Simulation summary

InAsSb (Sb content 6.25%)/In₀.₄₃₇₅Al₀.₅₆₂₅As₀.₉₃₇₅Sb₀.₀₆₂₅ interface (substrate: InAs(001)); HSE06 + spin-orbit coupling; barrier height for electrons going from the first layer to the second layer: 0.656 eV; barrier height for holes going from the first layer to the second layer: 0.124 eV; calculated energy gap of the first layer: 0.212 eV; calculated energy gap of the second layer: 0.992 eV
perovskite YScO₃(001)/orthorhombic Ag₂SO₄(011) interface; r2SCAN+rVV10; interface separation energy: 1.43 J/m²; shortest nearest-neighbor distance across the interface: 2.21 angstrom; interface dipole: 0.451 eV
Fd-3m Bi2Ir2O7(110) on F-43m InAs(110); r2SCAN+rVV10; shortest nearest-neighbor distance across the interface: 1.81 angstrom; interface dipole: 0.287 eV
P42/nmc ZrO2(100) on R-3m RbLuO2(10-14); r2SCAN+rVV10 with HSE06 band edges; barrier height for holes going from the film to the substrate: -0.249 eV; barrier height for electrons going from the substrate to the film: 0.273 eV
ErSb/AlGaSb₂(001); r2SCAN with HSE06 band edges (remark: this method failed a lab check: a barrier's change between two contacts on one III–V crystal; this method failed a lab check: a barrier's change between two nitrides or other such compounds on Si or Ge; 4f levels left out); electron barrier height: 0.790 eV; hole barrier height: 0.0574 eV
Im-3m Cr(100) on Im-3m W(100); r2SCAN+rVV10; interface separation energy: 4.21 J/m²; shortest nearest-neighbor distance across the interface: 2.42 angstrom; CPD: -0.632 eV
cubic BP(110)/cubic ZnSe(110) interface; r2SCAN+rVV10; interface separation energy: 0.921 J/m²; shortest nearest-neighbor distance across the interface: 2.09 angstrom; interface dipole: 0.761 eV
TaRh4Al5 in P4/mmm; r²SCAN; density ρ: 8.71 g/cm^3; energy relative to the most stable decomposition products: 20 meV atom⁻¹; E_coh per atom: 5.75 eV atom⁻¹; total density of states (TDOS) at E_F: 0.27 per eV per atom
InP/In₀.₅Al₀.₅As₀.₂₅P₀.₇₅ interface (substrate: InP(001)); HSE06 + spin-orbit coupling; barrier height for holes going from the first layer to the second layer: 0.0158 eV; calculated energy gap of the first layer: 1.38 eV
cubic CuBr(110)/half-Heusler YPtSb(110) interface; r2SCAN+rVV10; interface separation energy: 1.15 J/m²; shortest nearest-neighbor distance across the interface: 2.47 angstrom; interface dipole: 1.23 eV
tetragonal AgAlSe₂(110)/SnSe(010) (Cmcm) interface, lattice match 2; r2SCAN+rVV10; interface separation energy: 0.322 J/m²; shortest nearest-neighbor distance across the interface: 2.44 angstrom; interface dipole: 0.906 eV
rhombohedral KErS₂(10-14)/cubic GaAs(110) interface; r2SCAN+rVV10; interface separation energy: 0.542 J/m²; shortest nearest-neighbor distance across the interface: 2.43 angstrom; interface dipole: -1.30 eV
tetragonal Nb₅Te₄(110)/body-centered tetragonal In(101) interface, lattice match 4; r2SCAN+rVV10; interface separation energy: 0.712 J/m²; shortest nearest-neighbor distance across the interface: 3.05 angstrom; CPD: 0.0226 eV
cubic InAs(110)/cubic SrO(100) interface; r2SCAN+rVV10; interface separation energy: 0.478 J/m²; shortest nearest-neighbor distance across the interface: 2.15 angstrom; interface dipole: 1.66 eV
bcc Na(110)/tetragonal MoO₂(100) interface, lattice match 3; r2SCAN+rVV10; interface separation energy: 1.47 J/m²; shortest nearest-neighbor distance across the interface: 2.19 angstrom; CPD: -3.12 eV
rhombohedral AlF₃(01-12) grown on orthorhombic Ca₂Ge(001); r2SCAN+rVV10 with HSE06 band edges; barrier height for holes going from the film to the substrate: -8.04 eV; barrier height for electrons going from the substrate to the film: 2.01 eV